Calculated properties

| crystal | case | theory | remark | diffusion activation energy ED (maximum along the most favourable pathway through the glass, measured from the most stable site) [eV] |
|---|---|---|---|---|
| TiSi₂O₆ glass | one CO molecule, at one cell's bottleneck, in a ring of 3 Ti, 4 Si and 7 O atoms, centred 2.13 Å from the nearest atom of the undisturbed glass, closest contact C to O 2.46 Å | r²SCAN+rVV10 | not checked against measurements; a learned potential made the glass; counted from a lower form of the glass | 1.53 |